Computed values

compound & space group & case & method & remark & surface energy γ [J m⁻²] & measured \\
\hline
Au3Pd3Mg & P63/m & (0001) slab, 9.3 Å thick film & PET-OMat-S (machine-learned potential) & - & 0.92 & - \\
4H-Ag & P63/mmc & (11-20) surface, 7.2 Å film & HSE03 & doubtful: it includes the strain energy of another functional's geometry & 0.86 & Ag (Fm-3m): mean surface energy 1.14 J/m² \\
SrRuSi2 & P21/m & (100) surface, 9.0 Å film & DFT-PBEsol & - & 1.15 & - \\
W5Ta6Ti & Immm & (0 0 1) slab, 6.8 Å thick film & DFT-PBEsol & - & 3.12 & - \\
BiZrHf & Pnma & (0 1 0) slab, 7.8 Å thick film & DFT-PBEsol & - & 1.60 & - \\
AmOCl & P4/nmm & (1 0 1) slab, 6.8 Å thick film & DFT-PBEsol & - & 0.86 & - \\
PdPtLa2 & R-3m & (11-20) slab, 6.3 Å thick film & DFT-HSE06 & doubtful: it includes the strain energy of another functional's geometry & 0.99 & - \\
Nb3Rh & Fm-3m & (110) surface, 9.0 Å film & optB88-vdW & doubtful: it includes the strain energy of another functional's geometry & 2.42 & - \\